{"compound": "CrMnRu", "space_group": "Imma", "method": "DFT (r2SCAN)", "avg. Bader charge (Cr) [e]": 0.44, "avg. Bader charge (Mn) [e]": 0.11, "avg. Bader charge (Ru) [e]": -0.55}
{"compound": "Fr₂KAl₃F₁₂", "space_group": "R-3m", "method": "DFT (r2SCAN)", "avg. Bader charge (Fr) [e]": 0.96, "avg. Bader charge (K) [e]": 0.90, "avg. Bader charge (Al) [e]": 2.64, "avg. Bader charge (F) [e]": -0.90}
{"compound": "PdSn₄", "space_group": "Ccce", "method": "DFT (r2SCAN)", "avg. Bader charge (Pd) [e]": -0.83, "avg. Bader charge (Sn) [e]": 0.21}
{"compound": "YAgPb", "space_group": "P-62m", "method": "DFT (r2SCAN)", "avg. Bader charge (Y) [e]": 1.64, "avg. Bader charge (Ag) [e]": -0.47, "avg. Bader charge (Pb) [e]": -1.16}
{"compound": "MnPO₄", "space_group": "C2/c", "method": "r2SCAN+U", "avg. Bader charge (Mn) [e]": 1.94, "avg. Bader charge (P) [e]": 3.89, "avg. Bader charge (O) [e]": -1.46}
{"compound": "Ca2PdP", "space_group": "P21/m", "method": "DFT (r2SCAN)", "avg. Bader charge (Ca) [e]": 1.37, "avg. Bader charge (Pd) [e]": -1.23, "avg. Bader charge (P) [e]": -1.51}
{"compound": "Sr₂CaNbO₆", "space_group": "P2₁/c", "method": "DFT (r2SCAN)", "avg. Bader charge (Sr) [e]": 1.63, "avg. Bader charge (Ca) [e]": 1.57, "avg. Bader charge (Nb) [e]": 2.86, "avg. Bader charge (O) [e]": -1.28}
{"compound": "CaMnO₂", "space_group": "R-3m", "method": "r2SCAN+U", "avg. Bader charge (Ca) [e]": 1.51, "avg. Bader charge (Mn) [e]": 1.47, "avg. Bader charge (O) [e]": -1.49}